optB88-vdW//rev-vdW-DF2 run on reaction Al(dmap)Cl* → AlCl* + dmap* on Al/Cu-terminated θ-CuAl2(101), dmap: 1-dimethylamino-2-propoxide (remark: the same calculation in rev-vdW-DF2 missed its lab check) finished: reaction barrier measured from the adsorbed reactant = 1.39 eV
optB88-vdW//rev-vdW-DF2 run on the reaction SiH2I2* → SiHI2* + H* on Co/Si-terminated CoSi(100) precovered with 1.9 (Cp) per nm², 1.56 nm² cell (remark: the same calculation in rev-vdW-DF2 missed its lab check on clean surfaces' barriers; it may split as it lands) finished: reaction barrier measured from the adsorbed reactant = 0.41 eV